Computed values

Formula & Space group & System & Functional & Result \\
\hline
Si & P6$_3$/mmc & hexagonal-diamond structure, in shear on (10-10) along [-12-10], other stresses relaxed & r2SCAN & interatomic distance of the Si-Si neighbours stretched most by the load at 0% strain in shear 2.351 Å; interatomic distance of the Si-Si neighbours stretched most by the load at 1.4% strain in shear 2.356 Å; interatomic distance of the Si-Si neighbours stretched most by the load at 3.5% strain in shear 2.365 Å; interatomic distance of the Si-Si neighbours stretched most by the load at 7% strain in shear 2.378 Å; interatomic distance of the Si-Si neighbours stretched most by the load at 10.5% strain in shear 2.390 Å; interatomic distance of the Si-Si neighbours stretched most by the load at 14% strain in shear 2.399 Å \\
NiSi2 & Fm-3m & fluorite-type structure, in shear on (001) along [110], other stresses relaxed & r2SCAN & interatomic distance of the Si-Si neighbours stretched most by the load at 0% strain in shear 2.692 Å; interatomic distance of the Si-Si neighbours stretched most by the load at 1.4% strain in shear 2.693 Å; interatomic distance of the Si-Si neighbours stretched most by the load at 3.5% strain in shear 2.705 Å; interatomic distance of the Si-Si neighbours stretched most by the load at 7% strain in shear 2.743 Å; interatomic distance of the Si-Si neighbours stretched most by the load at 10.5% strain in shear 2.792 Å; interatomic distance of the Si-Si neighbours stretched most by the load at 14% strain in shear 2.843 Å \\
TaSi2 & P6222 & C40 structure, in tension along [2-1-10], other stresses relaxed & r2SCAN & bond length d of the most stretched Si–Si pair at a tensile strain of 0% 2.830 Å; bond length d of the most stretched Si–Si pair at a tensile strain of 1% 2.859 Å; bond length d of the most stretched Si–Si pair at a tensile strain of 2.5% 2.902 Å; bond length d of the most stretched Si–Si pair at a tensile strain of 5% 2.971 Å; bond length d of the most stretched Si–Si pair at a tensile strain of 7.5% 3.042 Å; bond length d of the most stretched Si–Si pair at a tensile strain of 10% 3.118 Å \\